Computed values

A substitutional C impurity at the Al site (CAl) in α-alumina (q = -1, defect density 1×10²⁰ cm⁻³, without phonon-carrier scattering, orientational average) was studied in PBEsol (partly with r²SCAN force constants) + T-matrix and Boltzmann transport (remark: the same calculation in r2SCAN missed its lab check on dopants that give free carriers; the defect's scattering is probably a little low), where its reduction of the lattice thermal conductivity at 300 K equals 23 % and its added thermal resistivity at 300 K equals 8.4 m K/kW.
Within HSE06 ΔSCF on r²SCAN+rVV10 geometries, a Cl atom (bonded to Hf of the surface; accepting an H bond from O) of reacted AlCl3 (split into AlCl2 (on Hf and O) and Cl (on Hf)) on hydroxylated monoclinic HfO₂ (001) facet with 7.6 μ-OH groups per nm² (adsorbed at an areal density of 0.95/nm²) (remark: its lab check passed, but had no case like this; other products may be lower) is found to have a core-level Cl 2p3/2 binding energy (from the vacuum level of the adsorbate-free surface, calibrated to one measured line) of 202.66 eV.
A Zn atom (bonded to 4 O; 3.50 Å from the defect) at interstitial H (charge +1; as a hydroxyl; nearest metals Zn at 2.4 Å, Zn at 2.5 Å, In at 2.7 Å, In at 2.7 Å and Zn at 3.0 Å) in amorphous In-Zn-O with In:Zn = 1:2 was studied in r²SCAN (remark: not checked against measurements; a learned potential made the glass; without the cell's charged background, about 0.2 eV higher per unit of positive charge; with the core hole its sign may differ), where its initial-state Zn 1s binding-energy shift (relative to its element's mean in the defect-free film) equals 0.00 eV and its initial-state Zn 1s binding-energy shift (relative to the same atom without the defect) equals 0.04 eV.
Within HSE, the P-F pair (PSi–FO) in sinoite (disilicon dinitride oxide) (charge +1, spin 1/2, about C1 symmetry, nucleus: N with 1 P at 1.65 Å and 2 Si at 1.77 to 1.78 Å, 1.65 Å from the atom with the most spin) is found to have an isotropic ¹⁴N hyperfine coupling a of 16.8 MHz, an axial ¹⁴N hyperfine coupling b (A∥ = a + 2b) of 7.63 MHz, a quadrupole coupling eQVzz/h of ¹⁴N of -2.74 MHz, a field-gradient asymmetry η of 0.70, a net spin on the atom (in its Voronoi cell) of 0.134 electrons and a net s spin on the atom (in its PAW sphere) of 0.007 electrons.
Within PBEsol + non-self-consistent spin-orbit coupling on rescaled r²SCAN geometries, a free-standing (112) slab, 0.47 nm thick, of intermetallic Al₃Hf [I4/mmm, No. 139] (D0₂₂ (tI8) phase, 2-atomic-layer film, temperature 300 K, current flowing along [11̄0]) (remark: not checked against measurements) is found to have a ballistic conductance per width (Fermi level shifted by -0.2 eV) of 3.05 G₀/nm, a ballistic conductance per width (Fermi level shifted by -0.1 eV) of 2.68 G₀/nm, a ballistic conductance per width (Fermi level shifted by +0.1 eV) of 2.46 G₀/nm and a ballistic conductance per width (Fermi level shifted by +0.2 eV) of 2.57 G₀/nm.
Ti_Al substitutional defect at the 180° DW on (101̄0) in wz-AlN (IDB* zigzag wall, q = +1, 185 Å² of wall per defect, wall kept planar as it moves) was studied in r²SCAN+rVV10 (remark: not checked against measurements; uncorrected for its images' field, which can attract the wall), where its barrier for the wall to step through the defect (easier direction) equals 5.565 eV, its barrier for the wall to step through the defect (harder direction) equals 5.595 eV, its highest overall climb for the wall to pass the defect (easier direction) equals 6.095 eV and its highest overall climb for the wall to pass the defect (harder direction) equals 6.099 eV.
Within r²SCAN, a Zn atom (bonded to 4 O; 3.56 Å from the defect) at an O vacancy (charge +2; the missing O was bonded to 4 In; nearest metals In at 1.8 Å, In at 2.4 Å, In at 2.9 Å, In at 3.0 Å and Zn at 3.2 Å) in amorphous In-Zn-O with In:Zn = 5:1 (remark: not checked against measurements; a learned potential made the glass; without the cell's charged background, about 0.2 eV higher per unit of positive charge; with the core hole its sign may differ) is found to have an initial-state Zn 1s binding-energy shift (relative to its element's mean in the defect-free film) of 0.33 eV and an initial-state Zn 1s binding-energy shift (relative to the same atom without the defect) of 0.26 eV.
Within PBEsol on HSE06 geometries, Cl on C's site next to interstitial F in 4H-SiC [P63mc] (4H polytype, charge -1, spin 1/2, on the hexagonal site of C, about C1 symmetry, nucleus: Cl with 3 Si at 2.03 to 2.53 Å and 1 F at 2.20 Å, part of the defect, 2.53 Å from the atom with the most spin) (remark: the sign means little, as η is near 1) is found to have a quadrupole coupling eQVzz/h of ³⁵Cl of 13.6 MHz.
P–O scission by H₃PO₄(aq) in PO(OH)₂-OPO(OH)₂ (PSG cluster model) (3 further explicit waters, etchant at 1 mol/L, a second alternative to the lowest path found, dissociative path) was studied in ωB97M-V/SMD//B3LYP-D4 (remark: this method missed its lab check; rough, as a constrained structure stands in for a saddle), where its Gibbs energy barrier at 25 °C (largest rise from the reactants or any minimum reached first) equals 122.7 kJ/mol.
Within rev-vdW-DF2, dissociation of adsorbed C₂H₂ into 2 adsorbed CH on the Si-terminated Mo₃Si(110) surface precovered with 11.8 N per nm² (lateral cell area: 1.35 nm²) (remark: the layer has a lower arrangement that the search missed; the surface itself rearranges; the layer rearranges into a lower form than its reference; may include a further rebuilding of the surface) is found to have a C-C distance in the transition state (breaking bond) of 1.84 Å, a magnitude of the transition state's imaginary frequency (rigid slab) of 436 cm-1, a net Bader charge on the adsorbate in the transition state of -1.91 e and a zero-point correction to the forward barrier of -0.08 eV.
a stack of MoS2, MoS2 and WS2 (bottom to top) in AbA CaC AbA stacking (sites lettered from the bottom, anions in capitals, strained to a common lattice) was studied in rev-vdW-DF2 (remark: not checked against measurements; this method probably binds layers somewhat too strongly), where its interlayer binding energy (per interface) equals 22.56 meV/Å².
the Langmuir–Hinshelwood step acac(a) + N₂H₄(a) → Hacac(a) + NH₂NH(a) over Rh(100) (Hacac: acetylacetone (enol), acac: acetylacetonate) was studied in r²SCAN+rVV10//rev-vdW-DF2 (remark: the same calculation in rev-vdW-DF2 missed its lab check; a lower minimum lies just before the saddle), where its activation barrier from the separately adsorbed reactants equals 0.42 eV.
Within PBEsol on HSE06 geometries, C on O's site next to F on O's site in HfZrO4 [Pc] (polar orthorhombic phase, Hf and Zr in alternate (001) planes, charge 0, spin 1/2, on the O site with 1 Hf and 2 Zr at a mean 2.11 Å and the O site with 2 Hf and 2 Zr at a mean 2.19 Å, about C1 symmetry, nucleus: O with 2 Hf at 2.07 to 2.12 Å and 1 Zr at 2.14 Å, 4.3 Å from the atom with the most spin) (remark: this charge is never the stable one) is found to have an isotropic ¹⁷O hyperfine coupling a of -9.31 MHz, an axial ¹⁷O hyperfine coupling b (A∥ = a + 2b) of -3.60 MHz, a quadrupole coupling eQVzz/h of ¹⁷O of 1.56 MHz and a net spin on the atom (in its Voronoi cell) of 0.022 electrons.
Within r²SCAN+rVV10, the band of the O-H stretch of OH bonded to Si (one mode per cell) at the reacting site before the step O-H* + SiMe3(NMe2) → O-SiMe3* + HNMe2 on α-cristobalite SiO₂(101) surface with 2.4 trimethylsiloxy and 2.4 OH groups per nm² (A_cell = 1.6 nm²) (remark: such values missed their lab check in r2SCAN+rVV10; one of several forms of this termination) is found to have a harmonic wavenumber of 3801 cm-1, an anharmonic wavenumber (Morse estimate) of 3614 cm-1 and a harmonic wavenumber with D in place of H of 2768 cm-1.
Within rev-vdW-DF2, the reaction Ni(iPr-dad)2(g) + SiH4(g) → NiSi(s) + 2 iPr-dad(g) + 2 H2(g) (iPr-dad: 1,4-diisopropyl-1,4-diazabutadiene) (remark: this method missed its lab check, putting depositions too far uphill) is found to have an electronic reaction energy of -0.38 eV, a reaction free energy with each gas at 1 bar (200 °C) of -2.04 eV, a reaction free energy with each gas at 1 bar (300 °C) of -2.36 eV and a reaction free energy with each gas at 1 bar (400 °C) of -2.68 eV.
Reacted F2 (split into 2 × F (on Ge)) on Ge(100)(2×1) with 0.5 ML OH and 0.5 ML H paired on each dimer, with OH confined to one side of the row (adsorbed at an areal density of 0.78/nm²) was studied in r²SCAN on r²SCAN+rVV10 geometries (remark: other products may be lower), where its shift of the vacuum level by the adsorbate (relative to the adsorbate-free surface) equals 0.23 eV.
An O atom (bonded to 1 In, 1 Ga and 1 Zn; 2.95 Å from the defect) at an O vacancy holding two H (charge +2; as one H on metal and a hydroxyl; the missing O was bonded to 4 Zn; nearest metals Zn at 1.9 Å, Zn at 1.9 Å, Zn at 2.0 Å, Zn at 2.0 Å and Ga at 3.6 Å) in a-In–Ga–Zn–O with cation ratio In:Ga:Zn = 5:1:6 was studied in r²SCAN (remark: not checked against measurements; a learned potential made the glass; without the cell's charged background, about 0.2 eV higher per unit of positive charge; with the core hole its sign may differ), where its initial-state O 1s binding-energy shift (relative to its element's mean in the defect-free film) equals 0.44 eV and its initial-state O 1s binding-energy shift (relative to the same atom without the defect) equals 0.17 eV.
TiCl₄ on Al-terminated Al₃Ti(110) with 7.1 preadsorbed CH₃ per nm² (lateral cell area: 1.4 nm²) was studied in r²SCAN+rVV10//rev-vdW-DF2 (remark: the layer has a lower arrangement that the search missed; the layer is metastable; a rough estimate, and no saddle), where its energy to press the molecule through the layer, relative to the gas equals 0.44 eV.
Within HSE06 on r²SCAN geometries, an O atom (bonded to 2 Ga and 1 Zn; 3.39 Å from the defect) at an O vacancy (charge +2; the missing O was bonded to 2 Ga and 1 Zn; nearest metals Ga at 1.6 Å, Ga at 2.0 Å, Zn at 2.0 Å, Zn at 3.0 Å and Zn at 3.4 Å) in amorphous Ga-Zn-O with Ga:Zn = 1:1 (remark: such values missed their lab check; a learned potential made the glass; includes a lasting rearrangement of the glass; the sign means little, as η is near 1) is found to have a quadrupole coupling C_Q of ¹⁷O of 4.53 MHz.
An In atom (with a share of the trapped electrons; neighbours O at 2.14, 2.23, 2.42 and 2.47 Å; nearest metal Zn at 2.71 Å; 4.24 Å from the defect) at interstitial H (charge -1; as a hydroxyl; nearest metals Ga at 2.4 Å, Zn at 2.5 Å, Ga at 2.8 Å, In at 2.8 Å and Zn at 3.0 Å) in amorphous In-Ga-Zn oxide (In:Ga:Zn = 1:4:1) was studied in HSE06 on r²SCAN geometries (remark: such values missed their lab check, which had only other elements; a learned potential made the glass; metals trap two of the electrons, and in HSE06 such forms are almost never as stable as charge +1), where its quadrupole coupling C_Q of ¹¹⁵In equals -374 MHz and its field-gradient asymmetry η equals 0.36.
CH₃CCH* → CH₃CC* + H* on Al/Ni-terminated NiAl(110) with 5.3 preadsorbed Al(CH₃) per nm² (lateral cell area: 0.94 nm²) was studied in harmonic transition-state theory on optB88-vdW//rev-vdW-DF2 (remark: the same calculation in rev-vdW-DF2 missed its lab check on clean surfaces' barriers; the layer rearranges into a higher form than its reference, and a lower one may exist), where its log10 of the forward rate constant in s⁻¹ (200 °C) equals -3.7, its log10 of the forward rate constant in s⁻¹ (300 °C) equals -0.5, its log10 of the forward rate constant in s⁻¹ (400 °C) equals 1.8 and its log10 of the backward rate constant in s⁻¹ (300 °C, per site at unit coverages) equals 2.1.
gaseous BH2(OH) (name: hydroxyborane) was studied in binary-encounter-Bethe (BEB) theory on G0W0 levels//ωB97X-D3(BJ) (remark: not checked against measurements), where its electron energy at the peak of the ionization cross section equals 82 eV.
Within DFT-LDA, Gd-substituted Pbca HfO₂ (antipolar orthorhombic), Gd/(all cations) = 6.25%, compensating O vacancy site fraction = 1.56% (+3% biaxial strain relative to the polar phase's (111) plane, lowest-energy orientation for this phase, one Hf₃₀Gd₂O₆₃ SQS cell) (remark: not checked against measurements) is found to have an energy relative to the polar Pca21 film of -5.9 meV per formula unit.
SiH(CH₃)₃* → Si(CH₃)₃* + H* on Mo(110) precovered with 8.0 Cl/nm² (lateral cell area: 1.12 nm²) was studied in RPBE//rev-vdW-DF2 (remark: the layer rearranges into a higher form than its reference, and a lower one may exist; the clean surface's value is doubtful), where its energy of the transition state less that on the clean surface, both relative to the gas equals 1.15 eV.
the reaction CH3CH(CH2)CH3* → CH3C(CH2)CH3* + H* on Al-terminated θ-CuAl2(001) precovered with 8.2 N per nm² (1.46 nm² cell) was studied in harmonic transition-state theory on rev-vdW-DF2 (remark: this method missed its lab check on clean surfaces' barriers; the surface itself rearranges; the layer rearranges into a higher form than its reference, and a lower one may exist; the layer rearranges into a lower form than its reference; the layer has a lower arrangement that the search missed; the search may have missed a lower arrangement of the layer; may include a further rebuilding of the surface), where its log10 of the backward rate constant in s⁻¹ (300 °C, per site at unit coverages) equals 4.4.
Within PBEsol on HSE06 geometries, interstitial Mg (Mgᵢ) in silicon-I (charge +1, spin 1/2, about Td symmetry, nucleus: Si with 4 Si at 2.34 to 2.35 Å, 4.84 Å from the atom with the most spin, mean of 4 alike) (remark: probably depends on the cell's size; sensitive to the k-mesh) is found to have a net spin on the atom (in its Voronoi cell) of 0.023 electrons.
Within r²SCAN+rVV10 on rescaled r²SCAN geometries, the V_Ir–C complex in iridium oxide (IrO₂) [P4₂/mnm, No. 136] (remark: not checked against measurements) is found to have a log10 of the vacancies per host atom needed to trap half of the C (100 °C) of -73.0, a log10 of the vacancies per host atom needed to trap half of the C (400 °C) of -40.5 and a log10 of the vacancies per host atom needed to trap half of the C (800 °C) of -25.3.
A Ga atom (bonded to 5 O; 3.49 Å from the defect) at an O vacancy with one H 2.9 Å away (charge -1; as H on metal; the missing O was bonded to 3 In; the metals nearest to the vacant site are In at 1.9 Å, In at 1.9 Å, In at 2.0 Å, Zn at 2.9 Å and Ga at 3.5 Å) in a-InGaZnO₄ cooled at a rate of 3 × 10¹² K/s was studied in LAK on r²SCAN geometries (remark: such values missed their lab check; a learned potential made the glass; metals trap two of the electrons, and in HSE06 such forms are almost never as stable as charge +1; includes a lasting rearrangement of the glass), where its quadrupole coupling C_Q of ⁷¹Ga equals -21.3 MHz.
Ti–O bond cleavage in Ti(OH)₂F-OTi(OH)₃ (a cluster model of TiO₂) by F⁻ in aqueous solution (microsolvated by 3 additional H2O, etchant at 1 M, associative route (new group binds the metal first), not the lowest identified) was studied in ωB97M-V/SMD//B3LYP-D4 (remark: this method missed its lab check; the metal has fewer neighbors than in many solids, so may react far more easily than its film; the metal may hold too few waters; ωB97M-V's barriers on metals are below measured ones; forms with a further bridge, which can be much lower, were left out), where its Gibbs energy barrier at 25 °C (largest rise from the reactants or any minimum reached first) equals 47.7 kJ/mol.
Within RPBE//rev-vdW-DF2, (CH3)3CNH2 adsorbed on Ir(111) precovered with 2.9 CH2CHCH2 per nm² (1.03 nm² cell) (remark: the same calculation in rev-vdW-DF2 missed its lab check on clean surfaces) is found to have an adsorption energy (negative if bound) of 0.79 eV and a change in adsorption energy from the clean surface (positive if weaker) of 1.21 eV.
An ordered monolayer of the carboxylic acid C12H22O2 (R-COOH → RCOO* + ½ H2, R = undec-10-enyl) on unmodified aluminum (111) (coverage 4.15 molecules nm⁻², 2 per surface cell) was studied in rev-vdW-DF2, where its number of gauche bonds in the tails equals 0 per cell, its mean number of bonds to the surface equals 2 per molecule and its mean bond length from the molecule's O to the surface's Al equals 1.93 Å.
NH₂O⁻ attack on a SiH(GeH₃)(OH)-GeH₃ cluster representing SiGe with Si–Ge bond rupture in aqueous medium (3 extra explicit H2O, [etchant] = 1 M, associative pathway) was studied in r²SCAN-D4/SMD//B3LYP-D4 (remark: this method missed its lab check; the change with temperature is unreliable; ωB97M-V's barriers for Ge and SiGe are far above those from measured etch rates), where its log10 of the Eyring rate per bond in s⁻¹ (80 °C, 1 mol/L of etchant) equals 7.2.